First-principles data

## barium monoferrite (Cmc2$_1$, No. 36)
r2SCAN+U results
maximum local magnetic moment: 3.67 Bohr magnetons
magnetization: 0.00 T
energy gain of the FM state over the most stable alternative spin configuration: -313 meV per magnetic atom
measured: ordered moment 4.58 μB (for Fe)

## AlCoNi$_6$ (P4/mmm, No. 123)
r²SCAN results
maximum local magnetic moment: 2.10 Bohr magnetons
magnetization: 0.72 T
abs(P(E$_F$)): 63 %
energy gain of the FM state over the most stable alternative spin configuration: 17 meV per magnetic atom

## MnNa$_2$O$_6$Te (R3, No. 146)
r2SCAN+U results
remark: the magnetic order is undecided
maximum local magnetic moment: 2.64 Bohr magnetons
magnetization: 0.29 T
energy gain of the FM state over the most stable alternative spin configuration: 0.0 meV per magnetic atom

## Fe$_3$O$_8$ (R$\bar{3}$m, No. 166)
HSE results
maximum local magnetic moment: 3.92 Bohr magnetons
magnetization: 0.59 T
energy gain of the FM state over the most stable alternative spin configuration: -153 meV per magnetic atom

## Ge$_3$Mn$_2$O$_8$ (C2/m, No. 12)
r2SCAN+U results
maximum local magnetic moment: 4.19 Bohr magnetons
magnetization: 0.00 T
energy gain of the FM state over the most stable alternative spin configuration: -3 meV per magnetic atom

## Dy$_2$MnO$_6$Pd (P2$_1$/c, No. 14)
r2SCANh results
remark: 4f moments left out
maximum local magnetic moment: 2.58 Bohr magnetons
magnetization: 0.00 T
energy gain of the FM state over the most stable alternative spin configuration: -12 meV per magnetic atom

## NpBi3 (Pm-3m)
r²SCAN results
maximum local magnetic moment: 4.06 Bohr magnetons
magnetization: 0.00 T
abs(P(E$_F$)): 0.00 %
energy gain of the FM state over the most stable alternative spin configuration: -20 meV per magnetic atom

## O$_{12}$OsY$_6$ (R$\bar{3}$, No. 148)
r²SCAN results
remark: the magnetic order is undecided
maximum local magnetic moment: 0.91 Bohr magnetons
magnetization: 0.09 T
energy gain of the FM state over the most stable alternative spin configuration: -1 meV per magnetic atom